First-principles data

crystal	symmetry	case	functional	calculated band gap [eV]
ZnMgSe2	P3m1	+4.5% uniaxial deformation along [0001], cell otherwise fixed	PBEsol	1.34